First-principles data

Q: What does CCSD(T)//ωB97X-D3(BJ) give for the gas-phase dissociation InOI → InI + O (remark: not checked against measurements)?
A: The bond dissociation energy at 0 K is 2.41 eV.

Task: estimate the PBE0-D3(BJ)//ωB97X-D3(BJ) result for the gas-phase dissociation Lu(OH) → Lu + OH (remark: not checked against measurements; an atom's spin-orbit lowering may be too small).
Answer: bond dissociation energy at 0 K 5.84 eV

Q: What does PBE0-D3(BJ)//ωB97X-D3(BJ) give for the loss of OH from (CF₃)₂CHOH to give CF₃CHCF₃ in the gas phase (parent molecule: hexafluoroisopropanol) (remark: not checked against measurements)?
A: The bond dissociation energy at 0 K is 3.91 eV.

Q: What does PBE0-D3(BJ)//ωB97X-D3(BJ) give for the gas-phase dissociation SiCl2(OtBu) → SiCl(OtBu) + Cl (remark: not checked against measurements)?
A: The bond dissociation energy at 0 K is 2.91 eV.

Q: What does r2SCAN-D4//ωB97X-D3(BJ) give for the gas-phase dissociation MoCp2(NH2) → MoCp2 + NH2 (remark: not checked against measurements)?
A: The bond dissociation energy at 0 K is 2.30 eV.

Task: estimate the ωB97M-V//ωB97X-D3(BJ) result for the dissociation of FeO₂ into FeO and O in the gas phase (remark: not checked against measurements; unsure, as CCSD(T) disagrees; a ground state's spin is unsure).
Answer: bond dissociation energy at 0 K 3.61 eV

Q: What does ωB97M-V//ωB97X-D3(BJ) give for the gas-phase dissociation GeCl3(OSiMe3) → GeCl2(OSiMe3) + Cl (remark: not checked against measurements)?
A: The bond dissociation energy at 0 K is 3.90 eV.

Q: What does r2SCAN-D4//ωB97X-D3(BJ) give for the gas-phase dissociation Ir(PF3)4 → Ir(PF3)3 + PF3 (remark: not checked against measurements)?
A: The bond dissociation energy at 0 K is 1.90 eV.

Q: What does B2GP-PLYP-D3(BJ)//ωB97X-D3(BJ) give for the dissociation of C₂F into C2 and F in the gas phase (parent molecule: fluoroethynyl radical) (remark: not checked against measurements)?
A: The bond dissociation energy at 0 K is 4.73 eV.

Task: estimate the B2GP-PLYP-D3(BJ)//ωB97X-D3(BJ) result for the gas-phase dissociation ZnH(NHtBu) → ZnH + NHtBu (remark: not checked against measurements).
Answer: bond dissociation energy at 0 K 3.40 eV

Q: What does PBE0-D3(BJ)//ωB97X-D3(BJ) give for the gas-phase dissociation HfCp(NH2)2 → Hf(NH2)2 + Cp (remark: not checked against measurements; the spin-orbit correction may lower a closed shell slightly too much)?
A: The bond dissociation energy at 0 K is 4.36 eV.

Q: What does PBE0-D3(BJ)//ωB97X-D3(BJ) give for the gas-phase dissociation AlH2(SH) → AlH(SH) + H (remark: not checked against measurements)?
A: The bond dissociation energy at 0 K is 3.34 eV.

Task: estimate the CCSD(T)//ωB97X-D3(BJ) result for the gas-phase dissociation nOctSH → CH3CH2CH2CH2CH2CH2CH2CH2 + SH (parent molecule: 1-octanethiol) (remark: not checked against measurements).
Answer: bond dissociation energy at 0 K 3.14 eV

Q: What does ωB97M-V//ωB97X-D3(BJ) give for the gas-phase dissociation ZnH(NMe2) → Zn(NMe2) + H (remark: not checked against measurements)?
A: The bond dissociation energy at 0 K is 3.52 eV.

Task: estimate the B2GP-PLYP-D3(BJ)//ωB97X-D3(BJ) result for the gas-phase dissociation Ag(dmae) → Ag + dmae (dmae: 2-dimethylaminoethoxo) (remark: not checked against measurements).
Answer: bond dissociation energy at 0 K 2.29 eV

Task: estimate the r2SCAN-D4//ωB97X-D3(BJ) result for the gas-phase dissociation OsMe → Os + CH3 (remark: not checked against measurements).
Answer: bond dissociation energy at 0 K 2.70 eV

Task: estimate the CCSD(T)//ωB97X-D3(BJ) result for the gas-phase dissociation MgH(NHMe) → Mg(NHMe) + H (remark: not checked against measurements).
Answer: bond dissociation energy at 0 K 2.98 eV

Q: What does B2GP-PLYP-D3(BJ)//ωB97X-D3(BJ) give for the gas-phase dissociation Si(OMe)2(OEt) → Si(OMe)(OEt) + OCH3 (remark: not checked against measurements)?
A: The bond dissociation energy at 0 K is 2.86 eV.

Q: What does CCSD(T)//ωB97X-D3(BJ) give for the dissociation of C₂H₃Cl into CHClCH and H in the gas phase (parent molecule: chloroethylene) (remark: not checked against measurements)?
A: The bond dissociation energy at 0 K is 4.77 eV.

Q: What does r2SCAN-D4//ωB97X-D3(BJ) give for the gas-phase dissociation HfCl(NH2)3 → Hf(NH2)3 + Cl (remark: not checked against measurements)?
A: The bond dissociation energy at 0 K is 5.47 eV.

Q: What does ωB97M-V//ωB97X-D3(BJ) give for the gas-phase dissociation GeMe3(OtBu) → GeMe2(OtBu) + CH3 (remark: not checked against measurements)?
A: The bond dissociation energy at 0 K is 3.38 eV.

Task: estimate the PBE0-D3(BJ)//ωB97X-D3(BJ) result for the gas-phase dissociation SnCl2(CO) → SnCl(CO) + Cl (remark: not checked against measurements).
Answer: bond dissociation energy at 0 K 3.76 eV

Q: What does CCSD(T)//ωB97X-D3(BJ) give for the dissociation of CF₂ClCF₂Cl into CF₂ClCFCl and F in the gas phase (parent molecule: 1,2-dichlorotetrafluoroethane) (remark: not checked against measurements)?
A: The bond dissociation energy at 0 K is 4.94 eV.

Task: estimate the PBE0-D3(BJ)//ωB97X-D3(BJ) result for the gas-phase dissociation Si(iPr)F3 → SiF3 + iPr (remark: not checked against measurements).
Answer: bond dissociation energy at 0 K 3.81 eV

Task: estimate the r2SCAN-D4//ωB97X-D3(BJ) result for the dissociation of RuI₃ into RuI₂ and I in the gas phase (remark: not checked against measurements).
Answer: bond dissociation energy at 0 K 1.96 eV

Q: What does B2GP-PLYP-D3(BJ)//ωB97X-D3(BJ) give for the gas-phase dissociation WF5(OtBu) → WF4(OtBu) + F (remark: not checked against measurements)?
A: The bond dissociation energy at 0 K is 5.13 eV.

Q: What does r2SCAN-D4//ωB97X-D3(BJ) give for the gas-phase dissociation CrCp → Cr + Cp (remark: not checked against measurements)?
A: The bond dissociation energy at 0 K is 2.22 eV.

Task: estimate the PBE0-D3(BJ)//ωB97X-D3(BJ) result for the gas-phase dissociation SnMe3(SiCl3) → SnMe2(SiCl3) + CH3 (remark: not checked against measurements).
Answer: bond dissociation energy at 0 K 2.83 eV

Q: What does ωB97M-V//ωB97X-D3(BJ) give for the gas-phase dissociation InMePh → InMe + Ph (remark: not checked against measurements)?
A: The bond dissociation energy at 0 K is 1.55 eV.

Q: What does PBE0-D3(BJ)//ωB97X-D3(BJ) give for the loss of CO from GaF₃(CO) to give GaF₃ in the gas phase (remark: not checked against measurements)?
A: The bond dissociation energy at 0 K is 0.52 eV.

Task: estimate the PBE0-D3(BJ)//ωB97X-D3(BJ) result for the gas-phase dissociation Hf(OtBu)4 → Hf(OtBu)3 + OtBu (remark: not checked against measurements).
Answer: bond dissociation energy at 0 K 5.07 eV

Task: estimate the CCSD(T)//ωB97X-D3(BJ) result for the dissociation of CoClBr₂ into CoBr₂ and Cl in the gas phase (remark: not checked against measurements; some of this molecule's thresholds have a large triples correction).
Answer: bond dissociation energy at 0 K 1.90 eV